Calculated properties

| crystal | space group | system | theory | remark | surface energy [J/m²] |
|---|---|---|---|---|---|
| UNiSi2 | Cmcm | (110) surface | r2SCAN | - | 1.7 |
| ZnRa3Te4(011) slab | Pnma | - | r²SCAN+rVV10 | - | 0.5 |
| Nb3WIr2Pt6 | Amm2 | (001) surface | r2SCAN | - | 2.5 |
| AlTc2Mo2Ti2(02-27) slab | R-3m | - | r2SCAN | - | 2.6 |
| PdCs2Si5Se4S8(110) slab | I4/mcm | - | r2SCAN | - | 0.1 |
| pyrochlore yttrium hafnate(110) slab | - | - | r2SCAN | - | 1.4 |
| WRe3C2 | P-6m2 | (20-23) surface | r2SCAN | - | 3.8 |
| PaTlO3(110) slab | Pm-3m | - | r²SCAN+rVV10 | - | 1.2 |
| Lu5Si3C | P63/mcm | (10-12) surface | r2SCAN | - | 1.3 |
| Tc3Co | R-3m | (0001) surface | r2SCAN | - | 2.5 |
| SnNaP(10-12) slab | P6_3mc | - | r2SCAN | may be polar | 0.7 |
| Pt2FeNa(011) slab | Pnma | - | r2SCAN | - | 1.0 |
| Ti5Si3 | P63/mcm | (11-22) surface | PBEsol | - | 2.3 |
| AlTiRh2(100) slab | I4/mmm | - | r2SCAN | - | 2.3 |
| aragonite-type lead(II) carbonate(011) slab | - | - | r2SCAN | - | 0.3 |
| CoOsSiP7 | Pc | (100) surface, no spin | r2SCAN | may be polar | 1.4 |
| GaCo3Ta3SiAs(100) slab | C222 | spin-restricted | r2SCAN | - | 2.9 |
| AlIrW(210) slab | F-43m | - | r2SCAN | - | 2.6 |
| Ca24Mg7PtO32 | Fmmm | (101) surface | r2SCAN | - | 0.8 |
| PdAu6In | I4/mmm | (112) surface | r2SCAN | - | 1.0 |
| Cu6Sn5 | C2/c | (11-2) surface | RPBE | - | 0.6 |
| VTa7Ni4O24(010) slab | P1 | - | r²SCAN+U | - | 1.3 |
| AlRb3O3(010) slab | P2_1/c | - | r2SCAN | - | 0.2 |
| OsSi2P4 | P1 | (1-11) surface | r2SCAN | may be polar | 1.4 |